First-principles data

Calculations on the (110) surface of AuIn2 (Fm-3m) (9.2 Å film) with GGA-PBEsol yield a surface energy per unit area of 0.72 J m⁻².

Calculations on RhCuAl4 (I422) with GGA-PBE yield an a-axis lattice constant of 6.048 angstrom, a unit-cell edge length c of 5.043 angstrom, a calculated density of 4.940 g/cm^3, a mean nearest-neighbour (NN) spacing of 2.568 angstrom and a min. internuclear distance of 2.521 angstrom.

Calculations on a neutral W-site vacancy (V_W) in hexagonal WS2 (P6_3/mmc, no. 194) (supercell size: 24 atoms, chemical potential limit: W-rich) with MACE-MPA-0+D3(BJ) (machine-learned potential) yield a defect formation enthalpy ΔHf of 4.76 eV.

With GGA-PBE, we obtain for the (11-20) surface of TaNbN2 (P-6m2) (7.4 Å film) an electron work function of 4.04 eV.

With GGA-PBEsol, we obtain for Mo substituting for V (4-fold site) in AlVC2 (P3m1) (1 in 8) an a-axis lattice constant of 3.406 angstrom, a unit-cell edge length c of 8.391 angstrom, a mean dopant–neighbour distance over the 4 closest atoms of 2.030 angstrom and a change in cell volume per atom of 0.821 %.

Calculations on a Sn substitutional on Al (Sn_Al) (6-fold site) in orthorhombic Al2SiO5 (Pnnm, no. 58) (1 out of 8) with LAK (remark: doubtful: the moment doesn't fit the electron count, so bands are partly filled on this k-mesh) yield a computed largest spacing between adjacent energy levels near the Fermi level of 3.712 eV and a computed energy gap between occupied and unoccupied states of 0.000 eV. As measured, undoped Al2SiO5 (andalusite, Pnnm) has a band gap of 9.2 eV (300 K, normal-incidence specular reflectance).

Calculations on Ba substituting for Na in monoclinic NaOH (P21/m) (25% Ba) with r²SCAN yield an a-axis lattice constant of 3.677 angstrom, a cell length b of 3.678 angstrom, a unit-cell edge length c of 7.593 angstrom, a mean dopant–neighbour distance over the 11 closest atoms of 2.818 angstrom and a change in cell volume per atom of 62.01 %.

Calculations on a neutral Ga-on-Al antisite in GaAlP2 (R3m) (28-atom cell, from the pure elements) with GGA-PBEsol yield a defect formation enthalpy ΔHf of 0.07 eV.

With SevenNet-0 (machine-learned potential), we obtain for monoclinic SnGeSb4Te4S4 (Cm, no. 8) (remark: doubtful: it includes the strain energy of another functional's geometry) a ΔEf of -0.17 eV atom⁻¹.

With DFT-LDA, we obtain for trigonal TiW2 (0001) (P-3m1, no. 164) (8.2 Å thin film) an electronic density of states near the Fermi level (within about 0.2 eV) of 0.921 states/eV per atom.

Calculations on cubic HgMnO3 (Pm-3m, no. 221) with GGA-PBE yield a V/N of 11.0 A^3/atom.

Calculations on orthorhombic SiGe (Imm2, no. 44) with GGA-PBE yield an a-axis lattice constant of 3.973 angstrom, a cell length b of 11.89 angstrom, a unit-cell edge length c of 5.608 angstrom, a calculated density of 3.786 g/cm^3, a mean nearest-neighbour (NN) spacing of 2.399 angstrom and a closest contact distance among atoms other than hydrogen of 2.367 angstrom.

With revPBE, we obtain for an O substitutional on F (O_F) (site 2 of 3) in monoclinic Li6F5Cl (P2/m, no. 10) (1 out of 10) a largest single-site spin moment (m_max) of 0.408 Bohr magnetons.

Calculations on the (11-20) surface of Pb2SnCd2S5 (R3m) (6.0 Å film) with DFT-LDA yield an E_vac − E_VBM of 4.90 eV.

With DFT-LDA, we obtain for monoclinic Ge4S2SeTe (Pm, no. 6) a ΔEf of -0.23 eV atom⁻¹.

Calculations on YNi2Rh3 (Cmmm) with GGA-PBE yield a ΔEf of -0.32 eV atom⁻¹.